With vdW-DF2, we obtain for adsorbed Co(CO)3(NO) on bare Mo(110) (adsorbed as the whole molecule, 0.89 per square nanometre) a shortest bond from adsorbate Co to surface Mo of 2.66 Å.